HSE06@PBE gives neutral antisite Cd on the Zn sublattice (site 1 of 2) in Zn2Cd2MgS5 [Cm] (simulation box of 30 atoms) a calculated largest Eg near the Fermi energy of 2.666 eV and a calculated E_LUMO − E_HOMO of 2.666 eV. r2SCAN+D4 gives a neutral O vacancy in TeO2 [P43212] (24-atom cell, Te-rich) (remark: doubtful: it includes the strain energy of another functional's geometry) a defect formation energy of 1.16 eV. TPSS gives Sc6AlInN8 [P2] a directionally averaged hole effective mass (harmonic mean) of 0.451 m0. PBE0 gives Sc-site Ti in scandium tantalate (ScTaO4) [C2/c] (substitution level 1/4) a calculated E_LUMO − E_HOMO of 3.492 eV, a total spin magnetic moment of the cell of 1 Bohr magnetons and a largest atomic spin magnetic moment of 0.732 Bohr magnetons. HSE06@PBE gives the (010) surface of lanthanum yttrium oxide (LaYO3) [P21/m] (7.5 Å thick) a calculated band-gap energy of 4.27 eV. r2SCAN meta-GGA gives the (100) surface of Si2CGe [Pmn21] (6.7 Å thick) an electron affinity of 4.44 eV. r2SCAN meta-GGA gives the (11-20) surface of In3P2As [P3m1] (4.3 Å thick) an electron affinity of 3.49 eV. HSE06@PBE gives the (10-10) surface of magnesium sulphide (MgS) [P63mc] (10.5 Å thick) an electron affinity of 3.67 eV. MACE-MPA-0+D3(BJ) (machine-learned potential) predicts that CaY2Se4 [Fd-3m] has an average volume per atom of 30.2 Å³/atom. DFT (PBE) predicts that the (100) surface of NiPdGe [P4/nmm] (9.1 Å thick) has a calculated band-gap energy of 0.00 eV. DFT (PBE) gives the (001) surface of monoclinic AlGaO3 (16.7 Å thick) an ionisation energy of 6.78 eV. DFT (PBEsol) gives the neutral Li vacancy in ilmenite LN (simulation box of 40 atoms) a total spin magnetic moment of the cell of 0.998 Bohr magnetons and a largest atomic spin magnetic moment of 0.062 Bohr magnetons. DFT (PBE) gives the (11-20) surface of PdGa2Al2Ge [R3m] (4.3 Å film) a calculated band-gap energy of 0.00 eV. AM05 gives the (110) surface of CuAl2 [Pmmm] (4.3 Å thick) a density of states within about 0.2 eV of the Fermi energy of 0.489 states/eV per atom. DFT (PBE) predicts that Se substituting for Te (site 3 of 6) in a sheet of Bi3SbTe6 (1 in 12) has an electron affinity of 4.52 eV. PET-OMat-S (machine-learned potential) predicts that In3AlN4 [P-43m] has a speed of sound (shear waves, polycrystal) of 3.385 km/s and a θD from elastic constants of 460.1 K.